compound & symmetry & system & method & result \\
\hline
Al2Cu4GaInS8 & Amm2 & - & PBEsol & calculated minimum vertical band gap 0.649 eV \\
Mg6SeS2Te3 & P31m & +1% biaxial strain in the (0001) plane, other dimensions held & TASK & calculated minimum vertical band gap 3.826 eV \\
Cu$_2$NbVO$_6$ & R3, No. 146 & -1.5% [0001] uniaxial strain & HSE06 & calculated minimum vertical band gap 1.930 eV; E$_{strain}$ 1.145 meV atom⁻¹; uniaxial stress (+ tensile, − compressive) -1.619 GPa \\
Sr$_3$AsClBr$_2$ & P4/mmm, No. 123 & +1% equibiaxial strain in (001) & HSE06 & calculated minimum vertical band gap 2.350 eV; harmonic average of the effective mass of holes over crystal directions 0.415 m0; E$_{strain}$ 1.545 meV atom⁻¹; half-trace of the in-plane stress tensor (compression negative) 0.804 GPa \\